## intermetallic Y3CoAl3Sn2 (No. 189)
hybrid DFT (HSE06) results
theoretical bandgap energy: 0.00 eV